optB88-vdW//rev-vdW-DF2 predicts that *RuO(OH) + *H → *RuO + *H2O on the mixed Al/Ru-terminated RuAl(110) surface (remark: the same calculation in rev-vdW-DF2 missed its lab check; the saddle is only one stage's, and another may be higher; DFT didn't follow the whole path) has a barrier height from the separately adsorbed reactants of 1.84 eV.